Calculations on Al15YEr4 (space group R-3m) with DFT (r2SCAN) yield a states at the Fermi level per eV per atom of its element (Er 5d) of 0.42, a states at the Fermi level per eV per atom of its element (Y 4d) of 0.35 and a states at the Fermi level per eV per atom of its element (Al 3p) of 0.18. With DFT (r2SCAN), we obtain for Ga8Ag2Pd3 (space group P2/m) a mean Bader basin volume (Pd) of 18.4 Å³, a mean Bader basin volume (Ag) of 19.9 Å³ and a mean Bader basin volume (Ga) of 16.1 Å³. Calculations on InNi4Y2Si3 (space group P-4m2) with DFT (r2SCAN) yield an electrons per atom (filled shells, Y 4d) of 2.2, a band centre from the Fermi level (filled shells, Y 4d) of -2.74 eV, an electrons per atom (filled shells, Ni 3d) of 8.9, a band centre from the Fermi level (filled shells, Ni 3d) of -2.17 eV, an electrons per atom (filled shells, In 5s) of 1.1 and a band centre from the Fermi level (filled shells, In 5s) of -6.55 eV. With DFT (r2SCAN), we obtain for Zn23Zr6Mg (space group Fm-3m) a permittivity at 633 nm (ε1) of 0.26 and a permittivity at 633 nm (ε2) of 21.